Calculated properties

With optB86b-vdW, we obtain for C18H10Cl2As2O4 (P21/c) a DOS within ~0.4 eV of E_F of 0.073 states/eV per atom.
With vdW-DF3-opt2, we obtain for Ti5NbIr6 (Immm) a DOS within ~0.4 eV of E_F of 0.628 states/eV per atom.